{"formula": "Fe3 O4 Rb2", "sg": "C2/c", "xc": "PBE+U", "calculated gap between filled and empty bands at the mesh's k-points, which can be wider than the band gap (0 if under 0.1 eV) [eV]": 1.21}
{"formula": "Cr1 Er3 Ge2", "sg": "Pnma", "xc": "GGA-PBE", "remark": "4f levels left out", "calculated gap between filled and empty bands at the mesh's k-points, which can be wider than the band gap (0 if under 0.1 eV) [eV]": 0.00}
{"formula": "TmGdCo12P7", "sg": "P-6", "xc": "PBE+U", "remark": "4f levels left out", "calculated gap between filled and empty bands at the mesh's k-points, which can be wider than the band gap (0 if under 0.1 eV) [eV]": 0.00}
{"formula": "Ag1 Gd1 I6 Na2", "sg": "R3", "xc": "PBE+U", "calculated gap between filled and empty bands at the mesh's k-points, which can be wider than the band gap (0 if under 0.1 eV) [eV]": 2.65}
{"formula": "Ag7 O6 V1", "sg": "R3", "xc": "r²SCAN", "calculated gap between filled and empty bands at the mesh's k-points, which can be wider than the band gap (0 if under 0.1 eV) [eV]": 0.48}
{"formula": "Eu4 O10 Ti3", "sg": "I4/mmm", "xc": "PBE+U", "calculated gap between filled and empty bands at the mesh's k-points, which can be wider than the band gap (0 if under 0.1 eV) [eV]": 0.27}
{"formula": "Ge1 O4 V2", "sg": "I2_12_12_1", "xc": "PBE+U", "calculated gap between filled and empty bands at the mesh's k-points, which can be wider than the band gap (0 if under 0.1 eV) [eV]": 0.36}
{"formula": "In9 Mn2 Pr2 Ru1", "sg": "Cmcm", "xc": "GGA-PBE", "remark": "4f levels left out", "calculated gap between filled and empty bands at the mesh's k-points, which can be wider than the band gap (0 if under 0.1 eV) [eV]": 0.00}
{"formula": "Sr5Fe2WO10", "sg": "I4/mmm", "xc": "PBE+U", "calculated gap between filled and empty bands at the mesh's k-points, which can be wider than the band gap (0 if under 0.1 eV) [eV]": 0.00}
{"formula": "EuRhGaAl3", "sg": "Pmma", "xc": "PBE+U", "calculated gap between filled and empty bands at the mesh's k-points, which can be wider than the band gap (0 if under 0.1 eV) [eV]": 0.00}
{"formula": "B2 Co5 Mn2 Sc1", "sg": "P4/mbm", "xc": "GGA-PBE", "calculated gap between filled and empty bands at the mesh's k-points, which can be wider than the band gap (0 if under 0.1 eV) [eV]": 0.00}
{"formula": "Li4Mn3NiO8", "sg": "C2/m", "xc": "PBE+U", "calculated gap between filled and empty bands at the mesh's k-points, which can be wider than the band gap (0 if under 0.1 eV) [eV]": 0.35}